Crystal	Space group	System	Theory	Remark	Result
(010)-oriented NiO₄Rb₄ surface	C2/m, #12	12.7 Å thick film	r2SCAN	-	surface energy γ 0.62 J m⁻²
Be₇C₄Mg	P4̄3m, #215	-	PBEsol	doubtful	total (electronic + ionic) dielectric constant 16.9